| Crystal | Case | Theory | Remark | Formation energy per step-edge period [meV] | Formation energy per unit length of step edge [meV/Å] |
|---|---|---|---|---|---|
| nickel disilicide (NiSi2) | type A step (close-packed edge, {100}-type riser) between (111) terraces, fluorite phase, stoichiometric step one trilayer high, modelled on the unreconstructed (335) vicinal surface with 12.1 Å wide terraces capped by a full Si–Ni–Si trilayer, edge termination favoured by PBEsol at midpoint chemical potentials, minimum coordination 5 at Si | LDA on rescaled PBEsol geometries | the same calculation in r2SCAN+rVV10 missed its lab check | 784 | 206.9 |